cubic SrTiO3 in No. 221, cubic perovskite structure, in tension along [100], other stresses relaxed by r2SCAN meta-GGA (remark: in r2SCAN the structure is unstable, or nearly so, even before it's strained) => stored elastic energy at 15% elongation 154.7 meV per atom, stored elastic energy at 17.5% elongation 195.5 meV per atom, stored elastic energy at 20% elongation 237.6 meV per atom, stored elastic energy at 22.5% elongation 280.3 meV per atom, stored elastic energy at 25% elongation 323.1 meV per atom, stored elastic energy at 27.5% elongation 365.4 meV per atom
Si in Fd-3m, ordered alloy with Pb on 1 of 16 Si sites, neutral Si15Pb cell of symmetry F-43m, in tension along [111], other stresses relaxed by r2SCAN meta-GGA => stored elastic energy at 15% elongation 206.2 meV per atom, stored elastic energy at 16.5% elongation 239.9 meV per atom, stored elastic energy at 17.5% elongation 262.5 meV per atom, stored elastic energy at 18.8% elongation 290.1 meV per atom, stored elastic energy at 20% elongation 316.7 meV per atom
tetragonal MoSi2 in No. 139, C11b phase, strained along the (001) normal, no lateral cell relaxation by r2SCAN meta-GGA (remark: past the first instability in r2SCAN) => stored elastic energy at 12% elongation 222.2 meV per atom, stored elastic energy at 15% elongation 314.1 meV per atom, stored elastic energy at 18% elongation 409.0 meV per atom, stored elastic energy at 21% elongation 502.3 meV per atom
hexagonal Ru in No. 194, pure shear stress on the (10-10) plane in the [-12-10] direction by r2SCAN meta-GGA (remark: past the first instability in r2SCAN) => E_strain at shear strain γ = 14% 151.0 meV per atom, E_strain at shear strain γ = 17.5% 219.6 meV per atom, E_strain at shear strain γ = 19.2% 253.9 meV per atom, E_strain at shear strain γ = 21% 286.5 meV per atom
cubic TiN in No. 225, pure shear stress on the (110) plane in the [001] direction by r2SCAN meta-GGA => E_strain at shear strain γ = 1.4% 1.1 meV per atom, E_strain at shear strain γ = 3.5% 6.6 meV per atom, E_strain at shear strain γ = 7% 26.3 meV per atom, E_strain at shear strain γ = 10.5% 59.0 meV per atom, E_strain at shear strain γ = 14% 105.1 meV per atom, E_strain at shear strain γ = 17.5% 165.1 meV per atom
cubic CoSi2 in No. 225, fluorite-type structure, in uniaxial strain normal to (110), lateral lattice held by r2SCAN meta-GGA => stored elastic energy at 1.2% elongation 1.6 meV per atom, stored elastic energy at 3% elongation 10.5 meV per atom, stored elastic energy at 6% elongation 41.1 meV per atom, stored elastic energy at 9% elongation 88.5 meV per atom, stored elastic energy at 12% elongation 148.8 meV per atom
AlN in No. 186, ordered substitutional alloy with Ga occupying 1/4 of the Al sites, wurtzite-type, uncharged Al3GaN4 cell with P3m1 symmetry, Ga ordered into full (0001) monolayers, shear plane (10-10), shear direction [-12-10], stress-free in all other components by r2SCAN meta-GGA => E_strain at shear strain γ = 21% 164.4 meV per atom, E_strain at shear strain γ = 24.5% 211.9 meV per atom, E_strain at shear strain γ = 26.2% 235.7 meV per atom, E_strain at shear strain γ = 28% 259.1 meV per atom
cubic W in No. 229, uniaxial deformation normal to the (111) planes, Poisson effect suppressed by r2SCAN meta-GGA => stored elastic energy at 18% elongation 527.5 meV per atom, stored elastic energy at 21% elongation 670.2 meV per atom, stored elastic energy at 24% elongation 820.0 meV per atom, stored elastic energy at 27% elongation 975.1 meV per atom, stored elastic energy at 30% elongation 1133.7 meV per atom, stored elastic energy at 33% elongation 1293.9 meV per atom
cubic Mo in No. 229, [100] compression with full transverse and shear relaxation by r2SCAN meta-GGA => E_strain at 10.5% compressive strain 248.3 meV per atom, E_strain at 12% compressive strain 314.3 meV per atom
GaAs in F-43m, ordered alloy with P on 1 of 8 As sites, neutral Ga8As7P cell of symmetry F-43m, in tension along [111], other stresses relaxed by r2SCAN meta-GGA => stored elastic energy at 15% elongation 173.9 meV per atom, stored elastic energy at 17.5% elongation 219.1 meV per atom
Ge in Fd-3m, in hydrostatic tension by r2SCAN meta-GGA => deformation energy at mean linear strain ε_m = 12% 430.8 meV per atom, deformation energy at mean linear strain ε_m = 14% 548.7 meV per atom, deformation energy at mean linear strain ε_m = 16% 672.3 meV per atom, deformation energy at mean linear strain ε_m = 18% 799.2 meV per atom, deformation energy at mean linear strain ε_m = 20% 928.0 meV per atom
cubic Cu in No. 225, biaxial tension, ε_xx = ε_yy, σ_zz = 0, z ⊥ (110) by r2SCAN meta-GGA => strain energy at 0.8% biaxial strain 1.3 meV per atom, strain energy at 2% biaxial strain 7.8 meV per atom, strain energy at 4% biaxial strain 30.1 meV per atom, strain energy at 6% biaxial strain 64.9 meV per atom
Al3Sc in Pm-3m, L12 structure, in tension along [110], other stresses relaxed by r2SCAN meta-GGA => stored elastic energy at 1% elongation 1.0 meV per atom, stored elastic energy at 2.5% elongation 6.0 meV per atom, stored elastic energy at 5% elongation 21.7 meV per atom, stored elastic energy at 7.5% elongation 43.3 meV per atom, stored elastic energy at 10% elongation 67.1 meV per atom, stored elastic energy at 12.5% elongation 92.1 meV per atom
WSi2 in I4/mmm, C11b structure, in uniaxial strain normal to (110), lateral lattice held by r2SCAN meta-GGA (remark: past the first instability in r2SCAN) => stored elastic energy at 12% elongation 219.2 meV per atom, stored elastic energy at 15% elongation 315.5 meV per atom, stored elastic energy at 18% elongation 418.8 meV per atom, stored elastic energy at 21% elongation 525.8 meV per atom, stored elastic energy at 24% elongation 633.9 meV per atom, stored elastic energy at 27% elongation 740.8 meV per atom
cubic CeO2 in No. 225, fluorite, sheared on the (001) plane in the [110] direction, all other stresses relaxed to zero by r2SCAN meta-GGA (remark: past the first instability in r2SCAN) => E_strain at shear strain γ = 24.5% 121.6 meV per atom, E_strain at shear strain γ = 28% 152.3 meV per atom, E_strain at shear strain γ = 29.8% 168.0 meV per atom, E_strain at shear strain γ = 31.5% 182.9 meV per atom, E_strain at shear strain γ = 35% 211.7 meV per atom
tetragonal TiAl in No. 123, L10 structure, in tension along [001], other stresses relaxed by r2SCAN meta-GGA => stored elastic energy at 1% elongation 0.7 meV per atom, stored elastic energy at 2.5% elongation 4.1 meV per atom, stored elastic energy at 5% elongation 16.2 meV per atom, stored elastic energy at 7.5% elongation 35.9 meV per atom, stored elastic energy at 10% elongation 62.2 meV per atom, stored elastic energy at 12.5% elongation 94.5 meV per atom
cubic InP in No. 216, under uniaxial tension along [111], all other stress components relaxed by r2SCAN meta-GGA => stored elastic energy at 1% elongation 0.9 meV per atom, stored elastic energy at 2.5% elongation 5.6 meV per atom, stored elastic energy at 5% elongation 22.0 meV per atom, stored elastic energy at 7.5% elongation 48.3 meV per atom, stored elastic energy at 10% elongation 83.3 meV per atom, stored elastic energy at 12.5% elongation 125.3 meV per atom
C in Fd-3m, in shear on (001) along [100], other stresses relaxed by r2SCAN meta-GGA => E_strain at shear strain γ = 1.4% 2.0 meV per atom, E_strain at shear strain γ = 3.5% 12.7 meV per atom, E_strain at shear strain γ = 7% 50.4 meV per atom, E_strain at shear strain γ = 10.5% 112.2 meV per atom, E_strain at shear strain γ = 14% 196.8 meV per atom, E_strain at shear strain γ = 17.5% 301.7 meV per atom
cubic NiAl in No. 221, under uniaxial tension along [110], all other stress components relaxed by r2SCAN meta-GGA => stored elastic energy at 1% elongation 0.8 meV per atom, stored elastic energy at 2.5% elongation 5.1 meV per atom, stored elastic energy at 5% elongation 20.0 meV per atom, stored elastic energy at 7.5% elongation 43.6 meV per atom
hexagonal GaN in No. 186, wurtzite, uniaxial strain perpendicular to the (10-10) plane, in-plane lattice parameters fixed by r2SCAN meta-GGA => stored elastic energy at 1.2% elongation 1.7 meV per atom, stored elastic energy at 3% elongation 11.0 meV per atom, stored elastic energy at 6% elongation 42.7 meV per atom, stored elastic energy at 9% elongation 92.4 meV per atom, stored elastic energy at 12% elongation 156.8 meV per atom, stored elastic energy at 15% elongation 231.8 meV per atom
tetragonal Ru2Al3 in No. 139, Os2Al3-type, uniaxial tension along [001], other stress components relaxed by r2SCAN meta-GGA => stored elastic energy at 1% elongation 1.0 meV per atom, stored elastic energy at 2.5% elongation 6.0 meV per atom, stored elastic energy at 5% elongation 21.6 meV per atom, stored elastic energy at 7.5% elongation 44.2 meV per atom, stored elastic energy at 10% elongation 71.9 meV per atom, stored elastic energy at 12.5% elongation 103.2 meV per atom
LiTaO3 in R3c, LiNbO3-type structure, in hydrostatic tension by r2SCAN meta-GGA => deformation energy at mean linear strain ε_m = 0.8% 2.0 meV per atom, deformation energy at mean linear strain ε_m = 2% 13.2 meV per atom, deformation energy at mean linear strain ε_m = 4% 48.5 meV per atom, deformation energy at mean linear strain ε_m = 4.5% 59.4 meV per atom, deformation energy at mean linear strain ε_m = 5% 70.8 meV per atom, deformation energy at mean linear strain ε_m = 5.4% 79.5 meV per atom
cubic MgO in No. 225, pure shear stress on the (111) plane in the [-1-12] direction by r2SCAN meta-GGA (remark: past the first instability in r2SCAN) => E_strain at shear strain γ = 17.5% 88.7 meV per atom, E_strain at shear strain γ = 21% 119.9 meV per atom, E_strain at shear strain γ = 24.5% 152.5 meV per atom, E_strain at shear strain γ = 28% 185.4 meV per atom, E_strain at shear strain γ = 31.5% 217.7 meV per atom, E_strain at shear strain γ = 35% 248.6 meV per atom